Q: What does RPBE give for ZrHf2C2 (space group No. 12) (slab: large)?
A: The adsorption energy of CO by RPBE is -3.275 eV.

Q: What does RPBE give for GaZnTi2(111) surface (space group No. 123)?
A: The adsorption energy of CO by RPBE is -1.63 eV.

Q: What does RPBE give for the (001) surface of Sr2Nb5O9 (space group P4/mmm)?
A: The adsorption energy of CO by RPBE is -1.603 eV.

Task: estimate the RPBE result for the (111) surface of Ta3Ga2N (space group P4132) (slab: large).
Answer: adsorption energy of CO by RPBE -1.69 eV

Task: estimate the RPBE result for TaHfC2(10-14) surface (space group No. 166).
Answer: adsorption energy of CO by RPBE -0.54 eV

Task: estimate the RPBE result for the (0001) surface of InP3 (space group R-3m).
Answer: adsorption energy of CO by RPBE -0.09 eV, adsorption energy of COOH by RPBE -0.15 eV and adsorption energy of CO less that of COOH by RPBE 0.06 eV

Q: What does RPBE give for AuPd(01-12) surface (space group No. 166)?
A: The adsorption energy of CO by RPBE is -1.18 eV, the adsorption energy of COOH by RPBE is -0.30 eV and the adsorption energy of CO less that of COOH by RPBE is -0.87 eV.

Task: estimate the RPBE result for the (012) surface of Ti3Nb2MoB4 (space group P2/m).
Answer: adsorption energy of CO by RPBE -2.23 eV